Formula & Symmetry & System & Method & Remark & Result \\
\hline
orthorhombic FeCo₃Ni₄ & Immm, orthorhombic & biaxial ε_∥ = +0.8%, (100) plane & r²SCAN & - & longest distance from Co to its first shell of neighbours 2.536 Å; strain normal to the (100) plane -1.045 % \\
CoNiCu3 & Imm2 & - & PBEsol & - & longest distance from Co to its first shell of neighbours 2.517 Å \\
V3Mn2ReCo3Pt3 & P-1 & +0.75% biaxial strain in the (100) plane & PBEsol & doubtful & longest distance from Co to its first shell of neighbours 2.640 Å; strain normal to the (100) plane -0.453 % \\
W2Co2NiRh & C2 & -0.8% biaxial strain in the (001) plane & r²SCAN & - & longest distance from Co to its first shell of neighbours 2.691 Å; strain normal to the (001) plane 0.565 % \\
monoclinic FeCoPd₄Ni₅ & Cm, monoclinic & biaxial ε_∥ = -3%, (001) plane & PBEsol & - & longest distance from Co to its first shell of neighbours 2.668 Å; strain normal to the (001) plane 3.595 % \\
triclinic C₁₄H₁₂CoN₂O₁₀ & P1̄, triclinic & at a pressure of 8 GPa & r2SCAN+rVV10 & - & longest distance from Co to its first shell of neighbours 1.890 Å; change in volume -20.46 % \\
Sc2Fe2CoAl & C2/m & +1% biaxial strain in the (100) plane & PBEsol & - & longest distance from Co to its first shell of neighbours 2.475 Å; strain normal to the (100) plane -1.099 % \\
CoCu11 & C2/m & +1.5% biaxial strain in the (010) plane & r²SCAN & - & longest distance from Co to its first shell of neighbours 2.574 Å; strain normal to the (010) plane -1.122 % \\
orthorhombic VRhCoIr & Pmmm, orthorhombic & biaxial ε_∥ = +1.6%, (001) plane & r²SCAN & - & longest distance from Co to its first shell of neighbours 2.658 Å; strain normal to the (001) plane -1.320 % \\
orthorhombic Hf₄Ru₃Co & Pmmm, orthorhombic & biaxial ε_∥ = -1%, (001) plane & PBEsol & - & longest distance from Co to its first shell of neighbours 2.730 Å; strain normal to the (001) plane 0.923 % \\
RuCoNi2 & Imm2 & +1.5% uniaxial strain along [001] & PBEsol & - & longest distance from Co to its first shell of neighbours 2.572 Å; mean transverse strain -0.392 % \\
orthorhombic MnFe₃Co₃Pt & Pmm2, orthorhombic & biaxial ε_∥ = +2.4%, (010) plane & r²SCAN & - & longest distance from Co to its first shell of neighbours 3.056 Å; strain normal to the (010) plane -1.706 % \\
FeCoNi2B4 & Pm & +3% uniaxial strain along [100] & r²SCAN & - & longest distance from Co to its first shell of neighbours 2.184 Å; mean transverse strain -0.953 % \\
orthorhombic W₂Co₃PtNi₂ & Pmm2, orthorhombic & +0.75% [001] uniaxial strain & r²SCAN & - & longest distance from Co to its first shell of neighbours 2.809 Å; mean transverse strain -0.278 % \\
monoclinic Ti₃Co₂NiSi₃ & Cm, monoclinic & biaxial ε_∥ = +1.5%, (001) plane & r²SCAN & - & longest distance from Co to its first shell of neighbours 2.547 Å; strain normal to the (001) plane -2.006 % \\
Fe2CoPt2Ni3 & Pmmm & at 8 GPa & r²SCAN & - & longest distance from Co to its first shell of neighbours 2.575 Å; change in volume -3.347 % \\
monoclinic Ta₄RuCo₇ & P2/m, monoclinic & biaxial ε_∥ = +2.4%, (001) plane & PBEsol & - & longest distance from Co to its first shell of neighbours 2.918 Å; strain normal to the (001) plane -2.171 % \\
orthorhombic MnCoB₂ & Pmc2₁, orthorhombic & - & PBEsol & - & longest distance from Co to its first shell of neighbours 2.138 Å \\
monoclinic CoPtNi₂Si₄ & Pm, monoclinic & -1% [100] uniaxial strain & r²SCAN & - & longest distance from Co to its first shell of neighbours 2.792 Å; mean transverse strain 0.316 % \\
monoclinic Zr₂CoSi₂ & C2/m, monoclinic & +0.75% [001] uniaxial strain & r²SCAN & - & longest distance from Co to its first shell of neighbours 2.405 Å; mean transverse strain -0.175 % \\
orthorhombic Fe₂CoNi₅ & Pmmm, orthorhombic & -1.2% [001] uniaxial strain & PBEsol & - & longest distance from Co to its first shell of neighbours 2.484 Å; mean transverse strain 0.447 % \\
monoclinic Ru₄Rh₃Co & Pm, monoclinic & biaxial ε_∥ = +1.6%, (001) plane & PBEsol & - & longest distance from Co to its first shell of neighbours 2.753 Å; strain normal to the (001) plane -0.981 % \\
CoGe2 & Cmce & +3% biaxial strain in the (100) plane & r²SCAN & - & longest distance from Co to its first shell of neighbours 2.505 Å; strain normal to the (100) plane -2.132 % \\